Simulation summary

At the optB88-vdW level, Sc3SnCN in P-3m1 (remark: doubtful) shows an average DOS within approximately ±0.4 eV of the Fermi level of 0.364 states/eV per atom.
According to HSE06 hybrid DFT, a neutral Co-on-Si antisite defect (CoSi) in CoSc₂Si₂ in P4/mbm (calculated in a cell of 30 atoms) has an average DOS within approximately ±0.4 eV of the Fermi level of 0.358 states/eV per atom, a spin polarisation in the vicinity of the Fermi level of 18.53 %, a total magnetization of the cell of 8.287 μB and a maximum spin magnetic moment on a single atom of 1.811 μB.
According to GGA-PBEsol, N-site O (ON) in Hf₄CN in I4₁md (substitution level 1/6) has an average DOS within approximately ±0.4 eV of the Fermi level of 0.476 states/eV per atom.
According to AM05, W substituting for Zr in ZrNbSi2As2 in P4mm (1 in 4) (remark: doubtful: it includes the strain energy of another functional's geometry) has a ΔE_sub of 1.74 eV.
At the GGA-PBEsol level, Ti-site Ir (IrTi) in hexagonal zinc metatitanate (substitution level 1/8) (remark: doubtful) shows a calculated largest eigenvalue gap in the neighborhood of the Fermi level of 1.613 eV. Measurements on undoped ZnTiO3 (R-3) find a band gap of 3.1 eV.
At the HSE12 level, I-site Br (BrI) (2-fold site) in a sheet of scandium oxyiodide (25% Br-doped) (remark: doubtful) shows an ionization potential (IP) of 6.64 eV.
According to LAK, Mg2Cd2Hg4Te3Se5 in I4mm (remark: doubtful: it includes the strain energy of another functional's geometry) has an enthalpy of formation of -0.25 eV per atom.
According to r²SCAN+D3(BJ)-ATM, Br-site Te (TeBr) in a sheet of NbS₂Br₂ (substitution level 1/12) (remark: doubtful) has an electron affinity χ of 5.01 eV.
At the mBEEF level, S-site Br (BrS) in Th₂N₂S in P3̄m1 (substitution level 1/6) shows a calculated largest eigenvalue gap in the neighborhood of the Fermi level of 1.778 eV and a calculated gap between the highest occupied and lowest unoccupied levels of 0.000 eV.
At the r²SCAN+D3(BJ) level, Sn₃Hf₂S₄Se₆ in P3m1 shows a calculated largest eigenvalue gap in the neighborhood of the Fermi level of 0.736 eV and a calculated gap between the highest occupied and lowest unoccupied levels of 0.736 eV.
At the r2SCAN meta-GGA level, a neutral Te self-interstitial (Teᵢ) in La₈P₃NTe₄ in R3̄m (calculated in a cell of 32 atoms) shows a maximum displacement of a host atom from its unrelaxed position of 2.560 Å.
According to HSE06+D3, Al₄GaInSe₆ in Cm has a harmonic mean of the directional hole effective masses of 1.415 mₑ and a GaAl₂Se₃–InAl₂Se₃ mixing energy (C2/m endmembers as reference) of 3.184 meV atom⁻¹.
At the r2SCAN meta-GGA level, Al-site Ga (GaAl) (site 2 of 3) in ordered In₀.₅Al₁.₅BAs₃ in P1 (substitution level 1/6) shows a unit-cell parameter a of 3.856 Å, a b of 6.694 Å, a lattice constant c of 10.38 Å, a mean distance between the dopant and its 4 nearest neighbours of 2.418 Å and a change in average atomic volume of -0.058 %.
According to HSE06 hybrid DFT, PbCdOCl2 in P21/c has a calculated largest eigenvalue gap in the neighborhood of the Fermi level of 4.448 eV and a calculated gap between the highest occupied and lowest unoccupied levels of 4.448 eV.
At the r²SCAN+SOC level, a neutral Ti self-interstitial (Tiᵢ) in Zr₂Ti₄C₅ in R3̄m (calculated in a cell of 33 atoms) shows an average DOS within approximately ±0.4 eV of the Fermi level of 0.508 states/eV per atom.
At the HSE06 hybrid DFT level, the (100) surface of PdAu4In in C2/m (17.4 Å film) shows a calculated band gap Eg of 0.00 eV.
According to BEEF-vdW, Hf2Te3Se3 in Pm has a volume per atom of 28.0 Å³ per atom.
According to r²SCAN+SOC, a neutral Hf vacancy (VHf) in Nb₂Ta₂HfC₅ in R3̄m (vs. pure elements, 40 atoms/cell) (remark: doubtful: it includes the strain energy of another functional's geometry) has a formation energy E_f of 6.66 eV.
At the HSE03+SOC level, GaMg₃Ca₂ in R3̄m shows an average DOS within approximately ±0.4 eV of the Fermi level of 0.541 states/eV per atom.
At the vdW-DF-C09 level, Mo-site Sb (SbMo) (3-fold site) in ReMoS₃Te in Pm (substitution level 1/4) (remark: doubtful: it includes the strain energy of another functional's geometry) shows a ΔE_sub of 3.64 eV.
At the GAM level, neutral C at an interstitial site (Cᵢ) in Ti₃B₂ in P4/mbm (in the boron-rich limit, using a cell of 30 atoms) shows a formation energy E_f of 1.57 eV.
According to MS0, Mg-site Ba (BaMg) in Rh₂Mg in Fd3̄m (substitution level 1/8) (remark: doubtful: it includes the strain energy of another functional's geometry) has a ΔE_sub of 1.44 eV.
According to HSE06 hybrid DFT, a neutral Al vacancy (VAl) (site 4 of 4) in Al₇Ag in P4/mmm (calculated in a cell of 32 atoms) has an average DOS within approximately ±0.4 eV of the Fermi level of 0.331 states/eV per atom.
At the r²SCAN+rVV10+SOC level, a CuPd₂Hf(110) slab in P4/mmm (7.1 Å slab) (remark: doubtful) shows a workfunction of 4.46 eV.